Calculated properties

ordered Ga0.5Al0.5Se0.875S0.125 [No. 156], at 4.5 GPa by rVV10 → volume 22.8 Å³/atom
ordered ZnSe0.25S0.25Te0.5 [No. 39] by r²SCAN → computed band gap 1.76 eV